First-principles data

1. amorphous multicomponent oxide with In, Ga and Zn cations in a mole ratio of 3:1:2, O atom (bonded to 3 In and 1 Zn; to 2 In and 1 Zn without the defect; 2.74 Å from the defect) at interstitial H (charge +1; as a hydroxyl; nearest metals Zn at 2.5 Å, In at 2.5 Å, In at 2.8 Å, In at 2.9 Å and Ga at 2.9 Å): DFT (r2SCAN) (remark: not checked against measurements; a learned potential made the glass; without the cell's charged background, about 0.2 eV higher per unit of positive charge; with the core hole its sign may differ) initial-state O 1s binding-energy shift (relative to its element's mean in the defect-free film) 0.12 eV, initial-state O 1s binding-energy shift (relative to the same atom without the defect) 0.07 eV